Formula	Space group	Theory	Density of states within about 0.4 eV of the Fermi energy [states/eV per atom]
tetragonal CuMoTi₂	P4/mmm, no. 123	r²SCAN	0.929
orthorhombic NbZr₃C₄	Cmmm, no. 65	PBEsol	0.257